Calculated properties

According to PBEsol, a neutral Sb-on-As antisite (site 2 of 2) in orthorhombic Ga$_4$PAs$_2$Sb [Pmm2, #25] (32-atom host supercell) has an average outward displacement of the defect's nearest neighbors of 0.127 Å and a greatest distance moved by any host atom of 0.160 Å. According to r²SCAN, a neutral Zn-on-Be antisite in rhombohedral BeZn$_3$S$_4$ [R3m, #160] (32-atom host supercell) has an average outward displacement of the defect's nearest neighbors of 0.135 Å and a greatest distance moved by any host atom of 0.161 Å. According to PBEsol, a neutral Hf-site vacancy in tetragonal HfTi$_2$N$_3$ [I4/mmm, #139] (30-atom host supercell) has an average outward displacement of the defect's nearest neighbors of 0.076 Å and a greatest distance moved by any host atom of 0.128 Å. According to PBEsol, a neutral Se-on-Hf antisite in orthorhombic HfSiSe [Pmmn, #59] ((100)-oriented, in-plane biaxial strain of -1%, supercell size 24 atoms) has an average outward displacement of the defect's nearest neighbors of 0.076 Å and a greatest distance moved by any host atom of 0.174 Å. According to PBE+D3(BJ), a neutral S-site vacancy (site 4 of 4) in rhombohedral WMoS$_4$ [R3m, #160] (24-atom host supercell) has an average outward displacement of the defect's nearest neighbors of -0.031 Å and a greatest distance moved by any host atom of 0.042 Å. At the PBEsol level, a neutral Ge vacancy in GeSiO4 [P-421m] (24-atom cell) shows an average outward displacement of the defect's nearest neighbors of 0.079 Å and a greatest distance moved by any host atom of 0.106 Å. At the PBEsol level, a neutral Al-site vacancy (site 3 of 3) in triclinic Ga$_2$Al$_3$As$_5$ [P1, #1] (30-atom host supercell) shows an average outward displacement of the defect's nearest neighbors of -0.254 Å and a greatest distance moved by any host atom of 0.274 Å. At the PBE level, a neutral Al-site vacancy in monoclinic Ga$_3$AlN$_4$ [C2/m, #12] (32-atom host supercell) shows an average outward displacement of the defect's nearest neighbors of 0.186 Å and a greatest distance moved by any host atom of 0.202 Å. According to PBEsol, a neutral S-site vacancy in trigonal Sn$_3$SSe$_2$ [P$\bar{3}$m1, #164] (24-atom host supercell) has an average outward displacement of the defect's nearest neighbors of -0.078 Å and a greatest distance moved by any host atom of 0.129 Å. According to PBE+D3(BJ), a neutral Zr-site vacancy in hexagonal ZrBr$_3$ [P6$_3$/mcm, #193] (24-atom host supercell) has an average outward displacement of the defect's nearest neighbors of 0.011 Å and a greatest distance moved by any host atom of 0.412 Å. According to LDA, a neutral Zr-site vacancy (site 2 of 2) in orthorhombic Zr$_2$NbMoN$_4$ [Pmm2, #25] (32-atom host supercell) has an average outward displacement of the defect's nearest neighbors of 0.047 Å and a greatest distance moved by any host atom of 0.103 Å. According to r²SCAN, a neutral Cd-on-Zn antisite (site 2 of 2) in CdZnO2 [P3m1] (32-atom cell) has an average outward displacement of the defect's nearest neighbors of 0.169 Å and a greatest distance moved by any host atom of 0.185 Å.